Computed values

r2SCAN meta-GGA predicts that Ba11Ir4O24 (I41/a) has a modulus of the O atomic spin moment with SO coupling of 0.14 μB.
r2SCAN+rVV10 gives C16H20Br4CdN6O8 (P-1) a formation energy from the elements of -0.4 eV/atom.
r2SCAN meta-GGA gives Ni8Sb (I4/mmm) a d ln μ/d ln V of the magnetic moment μ of 1.45 and an inverse volume compressibility of 200 GPa.
r2SCAN meta-GGA gives BaZn3 (P63/mmc) a mean atomic volume of 26 A^3/atom.
r2SCAN meta-GGA predicts that La2YAu2 (P4/mbm) has a hyperbolic bandwidth of 0.00 eV and a mean imaginary part of the interband dielectric function from 800 to 2500 nm of 47.
r2SCAN+U gives CrSO4 (Cmcm) an E_above_hull of 150 meV per atom and a crystallographic density D_x of 3.40 g cm⁻³.
r2SCAN meta-GGA predicts that La3Mg3PtAu2 (P-62m) has an ε′(633 nm) of -8.5 and an imaginary part of the dielectric constant at a wavelength of 633 nm of 15.
r2SCAN meta-GGA gives KAl(CO3)(OH)2 (Cmcm) an effective electron mass in the b direction of 0.58 m0, a m_e* along c of 0.58 m0 and a m_e*[100] of 0.77 m0.
r2SCAN+rVV10 predicts that C10H20F2N2O2Si2 (P21/c) has a mean atoms-in-molecules (AIM) charge on N of -1.31 e, a mean atoms-in-molecules (AIM) charge on H of 0.04 e, a mean atoms-in-molecules (AIM) charge on Si of 3.04 e, a mean atoms-in-molecules (AIM) charge on C of 0.01 e, a mean atoms-in-molecules (AIM) charge on O of -1.29 e and a mean atoms-in-molecules (AIM) charge on F of -0.89 e.
r2SCAN meta-GGA gives NiZnGa (P42/mmc) a shear modulus G of 57.1 GPa, an E of 148 GPa, a Poisson's coefficient ν of 0.29, a crystallographic density D_x of 7.28 g cm⁻³, an inverse volume compressibility of 117 GPa and a universal anisotropy factor A_U of 1.1.
r2SCAN meta-GGA predicts that Pd2ZrSb (P63/mmc) has a Pd 4d partial density of states at the Fermi level per eV per Pd atom of 0.32, a Zr 4d partial density of states at the Fermi level per eV per Zr atom of 1.06, a Sb 5s partial density of states at the Fermi level per eV per Sb atom of 0.030 and a Sb 5p partial density of states at the Fermi level per eV per Sb atom of 0.44.
r2SCAN meta-GGA predicts that La3Ni2Ru (P4/mmm) has a ratio of absorption cross-section to particle volume for a small sphere suspended in water at wavelengths of 400 to 700 nm of 15 μm²/μm³ and a ratio of absorption cross-section to particle volume for a small sphere suspended in water at wavelengths of 700 to 1350 nm of 4.8 μm²/μm³.
r2SCAN meta-GGA gives LaAg2Zn3 (P6/mmm) a hyperbolic bandwidth of 0.00 eV and a mean imaginary part of the interband dielectric function from 800 to 2500 nm of 38.
r2SCAN meta-GGA predicts that Rh3Pt4Zn2 (C2/m) has a Rh 4d partial density of states at the Fermi level per eV per Rh atom of 1.67, a Pt 5d partial density of states at the Fermi level per eV per Pt atom of 0.82 and a Zn 3d partial density of states at the Fermi level per eV per Zn atom of 0.017.
r2SCAN meta-GGA predicts that RaSnTeO6 (P312) has a conduction-band effective mass parallel to the ab plane of 0.39 m0 and a m_e* along c of 0.51 m0.
r2SCAN meta-GGA gives PdV4Se8 (F-43m) a magnetization M of 0.5 μB/atom.
HSE06 hybrid DFT predicts that CaS3O10 (P21/c) has a theoretical band gap of 7.3 eV.
r2SCAN+rVV10 gives RbUSeS (R3m) an occupation n_4p per Rb atom of 6.0, an E_F-referenced center of mass of the occupied Rb 4p partial DOS of -12.76 eV, an occupation n_6d per U atom of 2.1, an occupation n_5f per U atom of 3.1, an E_F-referenced center of mass of the occupied U 5f partial DOS of -0.77 eV and an occupation n_4p per Se atom of 4.7.
r2SCAN meta-GGA gives NaCr3Se3 (P63/m) an average Bader volume per Na atom of 10.6 Å3, an average Bader volume per Cr atom of 13.1 Å3 and an average Bader volume per Se atom of 32.0 Å3.
r2SCAN meta-GGA predicts that La2Ni2Zn (Immm) has a bulk modulus B of 75 GPa.
r2SCAN meta-GGA gives Sc2Ni2Ge (C2/c) a mean atoms-in-molecules (AIM) charge on Sc of 1.53 e, a mean atoms-in-molecules (AIM) charge on Ni of -1.05 e and a mean atoms-in-molecules (AIM) charge on Ge of -0.96 e.
r2SCAN meta-GGA predicts that Y3Co (Pnma) has a free-carrier plasma frequency of 1.16 eV, an rms band velocity at the Fermi level of 1.21 ×10⁵ m/s, an electrical resistivity times electron MFP of 49.4 ×10⁻¹⁶ Ω m², a minimum plasma energy ħω_p of 1.01 eV, a largest principal plasma frequency of 1.24 eV and a ρλ product along the best axis of 44.1 ×10⁻¹⁶ Ω m².
r2SCAN meta-GGA gives YbNiCu4 (F-43m) a mean atomic volume of 14 A^3/atom.
r2SCAN+rVV10 shifted to the HSE06 gap predicts that Cs3LaBi2S6 (C2/m) has a refractive index along c* at a wavelength of 589 nm of 2.57, a real part of the refractive index for E ∥ b at 589 nm of 2.79 and an index of refraction for a-polarized light (589 nm) of 2.79.
r2SCAN+U predicts that Ba3SrMo2O9 (P-3m1) has a m_h* (ab plane) of 4.0 m0.
r2SCAN+U gives KCo2F6 (C2/m) an E_above_hull of 49 meV per atom and a crystallographic density D_x of 3.28 g cm⁻³.
r2SCAN+rVV10 predicts that C12H24N2O6S2V (P1) has an electron effective mass for density of states calculations of 17 m0, an electron effective density of states (Nc) at 300 K of 1.8e+21 cm^-3, an energy of the next same-spin conduction band above the lowest conduction band of 0.20 eV, a separation between the spin-up and spin-down conduction band minima of 0.44 eV, a hole density-of-states effective mass of 16 m0 and a VB effective density of states at 300 K of 1.6e+21 cm^-3.
r2SCAN meta-GGA predicts that CsLiSO3·2H2O (Cm) has a NN H–O separation of 0.98 Å, a NN S–O separation of 1.53 Å, a NN Li–O separation of 1.93 Å and a NN Cs–O separation of 3.09 Å.
r2SCAN+rVV10 shifted to the HSE06 gap predicts that AlSb2Se2Cl4 (P-1) has a n(589 nm) at 36° from the a axis of 2.41, a 589 nm refractive index for polarization 36° off the c-axis of 2.43 and a RI at 589 nm (vibration direction 56° from b) of 3.46.
r2SCAN+rVV10 gives C8H4IO3Re (P212121) a mean atoms-in-molecules (AIM) charge on Re of 1.30 e, a mean atoms-in-molecules (AIM) charge on H of 0.14 e, a mean atoms-in-molecules (AIM) charge on C of 0.20 e, a mean atoms-in-molecules (AIM) charge on O of -1.22 e and a mean atoms-in-molecules (AIM) charge on I of 0.21 e.
HSE06 hybrid DFT gives LuNbN2 (P63/mmc) a theoretical lowest direct bandgap of 0.74 eV, a theoretical band gap including spin-orbit coupling of 0.63 eV and a theoretical minimum direct band gap with spin-orbit coupling of 0.63 eV.
r2SCAN meta-GGA predicts that neptunium tetrafluoride (NpF4) (C2/c) has a crystallographic density D_x of 6.81 g cm⁻³. When NpF4 (C2/c) is measured, the density is 6.86 g/cm³ (298 K).